LDA predicts that a neutral antimony monovacancy (site 1 of 3) in SbS in P-3m1, no. 164 (36-atom host supercell, Sb-rich regime) (remark: doubtful: it relaxed to a cell whose proportions differ from the given one's by over 8%) has a defect formation enthalpy ΔH<sub>f</sub> of 1.23 eV.
r2SCAN predicts that a neutral zirconium monovacancy (next to 1 Y, 4 Zn and 8 Zr) in YZr<sub>2</sub>Zn in P4mm, no. 99 (32-atom cell, chemical potentials of the pure elements) has a defect formation enthalpy ΔH<sub>f</sub> of 1.96 eV.
HSE06 gives a neutral Ag vacancy in Ca2AgAl7 in P4mm (40-atom cell, from the pure elements) (remark: doubtful: it includes the strain energy of another functional's geometry) a defect formation enthalpy ΔH<sub>f</sub> of 1.37 eV.
HSE06 gives a neutral tantalum monovacancy in Ta<sub>2</sub>Nb in I4/mmm, no. 139 (27-atom host supercell, Nb-rich regime) (remark: doubtful: it includes the strain energy of another functional's geometry) a defect formation enthalpy ΔH<sub>f</sub> of 3.18 eV.
r2SCAN predicts that a neutral phosphorus monovacancy (site 1 of 2) in Al<sub>3</sub>N<sub>2</sub>P in Cm, no. 8 (36-atom cell, chemical potentials of the pure elements) has a defect formation enthalpy ΔH<sub>f</sub> of 2.00 eV.
HSE06 predicts that neutral nitrogen in an interstitial position in Mg<sub>6</sub>Pd<sub>5</sub>Sn in C2/m, no. 12 (24-atom cell, chemical potentials of the pure elements) (remark: doubtful: it includes the strain energy of another functional's geometry) has a defect formation enthalpy ΔH<sub>f</sub> of 1.18 eV.
PBEsol gives a neutral cadmium monovacancy (site 2 of 2) in PbCd<sub>2</sub>Hg<sub>2</sub>Se<sub>5</sub> in P1, no. 1 (30-atom cell, chemical potentials of the pure elements) a defect formation enthalpy ΔH<sub>f</sub> of 2.23 eV.
PET-OMat-S (machine-learned potential) predicts that a neutral potassium monovacancy in KBe<sub>4</sub>As<sub>3</sub> in P4/mmm, no. 123 (32-atom cell, chemical potentials of the pure elements) has a defect formation enthalpy ΔH<sub>f</sub> of 1.57 eV.
r2SCAN+D3(BJ) gives a neutral selenium monovacancy (2-fold site) in GaSeS in P1, no. 1 (36-atom cell, chemical potentials of the pure elements) (remark: doubtful: it includes the strain energy of another functional's geometry) a defect formation enthalpy ΔH<sub>f</sub> of 0.91 eV.
HSE06 predicts that a neutral B interstitial in Sc5RuNi2 in I4/mcm (32-atom cell, from the pure elements) (remark: doubtful: it includes the strain energy of another functional's geometry) has a defect formation enthalpy ΔH<sub>f</sub> of 0.01 eV.
optB88-vdW gives a neutral antimony monovacancy (4-fold site) in Sr<sub>2</sub>Ir<sub>4</sub>SnSb<sub>3</sub> in P-4m2, no. 115 (30-atom cell, chemical potentials of the pure elements) (remark: doubtful: it includes the strain energy of another functional's geometry) a defect formation enthalpy ΔH<sub>f</sub> of 1.78 eV.
r2SCAN+SOC predicts that a neutral scandium monovacancy in Sc<sub>3</sub>PtGa<sub>5</sub> in P-62m, no. 189 (27-atom cell, chemical potentials of the pure elements) (remark: doubtful: it includes the strain energy of another functional's geometry) has a defect formation enthalpy ΔH<sub>f</sub> of 3.37 eV.
SevenNet-0 (machine-learned potential) gives a neutral Si vacancy in Mg2SnSiN4 in P2221 (32-atom cell, from the pure elements) a defect formation enthalpy ΔH<sub>f</sub> of 10.78 eV.
PET-OMat-S (machine-learned potential) gives a neutral zinc monovacancy (next to 1 Ta, 5 Zn and 8 Zr) in Zr<sub>5</sub>TaZn<sub>4</sub> in P4/mmm, no. 123 (40-atom cell, chemical potentials of the pure elements) a defect formation enthalpy ΔH<sub>f</sub> of 1.55 eV.
PBEsol predicts that a neutral As vacancy (next to 3 Al and 1 Ga) in Ga2AlB2As5 in R3m (30-atom cell, from the pure elements) has a defect formation enthalpy ΔH<sub>f</sub> of 2.04 eV.
r2SCAN+rVV10 gives a neutral Co vacancy (next to 6 Al and 2 Ti) in TiCo6Al5 in Cmmm (36-atom cell, from the pure elements) (remark: doubtful: it includes the strain energy of another functional's geometry) a defect formation enthalpy ΔH<sub>f</sub> of 1.03 eV.
TM predicts that a neutral copper monovacancy (next to 2 Ag, 8 Cu and 2 Ir) in IrAgCu<sub>6</sub> in P4/mmm, no. 123 (32-atom cell, chemical potentials of the pure elements) (remark: doubtful: it includes the strain energy of another functional's geometry) has a defect formation enthalpy ΔH<sub>f</sub> of 1.66 eV.
vdW-DF predicts that a neutral gallium monovacancy in PdCuGaO<sub>4</sub> in Imma, no. 74 (28-atom cell, chemical potentials of the pure elements) (remark: doubtful: it includes the strain energy of another functional's geometry) has a defect formation enthalpy ΔH<sub>f</sub> of 5.52 eV.
r2SCAN predicts that a neutral tellurium monovacancy (site 3 of 4) in InGa<sub>4</sub>Te<sub>7</sub> in Pmn2<sub>1</sub>, no. 31 (24-atom cell, chemical potentials of the pure elements) (remark: doubtful: the cells may be in different spin or electronic states, so their differences needn't come from the stated change) has a defect formation enthalpy ΔH<sub>f</sub> of 1.23 eV.
r2SCAN predicts that a neutral zirconium antisite on the indium site in Zr<sub>4</sub>Au<sub>3</sub>In in P4/mmm, no. 123 (32-atom cell, chemical potentials of the pure elements) has a defect formation enthalpy ΔH<sub>f</sub> of 0.97 eV.
r2SCAN predicts that a neutral copper monovacancy in Ti<sub>2</sub>CuAl in Pmmm, no. 47 (32-atom cell, chemical potentials of the pure elements) has a defect formation enthalpy ΔH<sub>f</sub> of 2.01 eV.
mBEEF gives a neutral yttrium antisite on the tantalum site in YTaO<sub>4</sub> in Pmn2<sub>1</sub>, no. 31 (24-atom cell, chemical potentials of the pure elements) (remark: doubtful: it includes the strain energy of another functional's geometry) a defect formation enthalpy ΔH<sub>f</sub> of 1.58 eV.
r2SCAN+D3(BJ) predicts that a neutral titanium self-interstitial in Ti<sub>2</sub>S<sub>3</sub> in P-31c, no. 163 (40-atom host supercell, Ti-rich regime) has a defect formation enthalpy ΔH<sub>f</sub> of -1.50 eV.
TM gives a neutral Mg-on-Sn antisite (site 1 of 2) in CsRbMgSn in Amm2 (32-atom cell, from the pure elements) (remark: doubtful: it includes the strain energy of another functional's geometry) a defect formation enthalpy ΔH<sub>f</sub> of 1.91 eV.
PBEsol gives a neutral bismuth monovacancy in Y<sub>6</sub>PdBi<sub>2</sub> in P31m, no. 157 (27-atom cell, chemical potentials of the pure elements) a defect formation enthalpy ΔH<sub>f</sub> of 3.42 eV.
HSE06 predicts that a neutral molybdenum monovacancy in Zr<sub>2</sub>MoRh in P4/mmm, no. 123 (32-atom cell, chemical potentials of the pure elements) (remark: doubtful: it includes the strain energy of another functional's geometry) has a defect formation enthalpy ΔH<sub>f</sub> of 1.96 eV.
r2SCAN gives a neutral magnesium monovacancy in ordered Mg<sub>2</sub>Si<sub>0.25</sub>Ge<sub>0.75</sub> in Pm-3m, no. 221 (24-atom cell, chemical potentials of the pure elements) (remark: doubtful) a defect formation enthalpy ΔH<sub>f</sub> of 1.97 eV.
HSE06 predicts that a neutral Zn vacancy in Mg6ZnGa in Amm2 (32-atom cell, from the pure elements) (remark: doubtful: it includes the strain energy of another functional's geometry) has a defect formation enthalpy ΔH<sub>f</sub> of 0.84 eV.
HSE06 predicts that a neutral aluminum antisite on the cobalt site (13-fold site) in Co<sub>2</sub>Cu<sub>2</sub>Al<sub>3</sub> in Cm, no. 8 (35-atom cell, chemical potentials of the pure elements) (remark: doubtful: it includes the strain energy of another functional's geometry) has a defect formation enthalpy ΔH<sub>f</sub> of 1.81 eV.
MACE-MPA-0 (machine-learned potential) predicts that a neutral scandium antisite on the palladium site (next to 3 In and 6 Sc) in Sc<sub>3</sub>Pd<sub>2</sub>In<sub>4</sub> in P-6, no. 174 (27-atom cell, chemical potentials of the pure elements) has a defect formation enthalpy ΔH<sub>f</sub> of 2.52 eV.
LDA gives a neutral copper antisite on the gallium site in CuHg<sub>2</sub>GaSe<sub>4</sub> in I-42m, no. 121 (32-atom cell, chemical potentials of the pure elements) (remark: doubtful: it includes the strain energy of another functional's geometry) a defect formation enthalpy ΔH<sub>f</sub> of 2.01 eV.
SevenNet-l3i5 (machine-learned potential) gives a neutral nickel antisite on the hafnium site in Hf<sub>3</sub>Rh<sub>3</sub>Ni<sub>2</sub>B in P-62m, no. 189 (27-atom cell, chemical potentials of the pure elements) a defect formation enthalpy ΔH<sub>f</sub> of 2.15 eV.